When v_Cs^0 in Cs2MnNiI6 (P-3m1) (30-atom simulation cell) is calculated with PBE, the net spin magnetisation per cell is 8.001 μ_B and the maximum spin magnetic moment on a single atom is 4.147 μ_B. We ran PBE+D3(BJ) on a two-dimensional crystal of TaPtS3Se (Pm) (number of layers: 1) and found that its calculated energy gap is 0.00 eV. We ran PET-MAD-S 1.6 (machine-learned potential) on SnGeBi4Te8 (C2/m) (remark: doubtful: it includes the strain energy of another functional's geometry) and found that its enthalpy of formation is -0.24 eV per atom. We ran PBE on a (10-11)-oriented t-Te surface (film 9.5 angstroms in thickness) and found that its ionization potential (IP) is 4.48 eV. Experiment gives Te (P3121) an ionisation energy of 4.9 eV (photoemission threshold). When Sc2AlN3 (P-3m1) is calculated with HSEsol, the calculated energy gap is 1.41 eV. When a sheet of LiOH (P4/nmm) (1 layer) is calculated with PBEsol+D3(BJ), the calculated energy gap is 3.97 eV. When a (010)-oriented TaNbSb2 surface (Imm2) (film 7.4 angstroms in thickness) is calculated with PET-OMAD-S (machine-learned potential), the surface energy γ is 1.80 J m-2. We ran PET-OMat-S (machine-learned potential) on the (11-20) surface of Rb2PdC2 (P-3m1) (10.9 Å film) and found that its surface energy γ is 0.26 J m-2.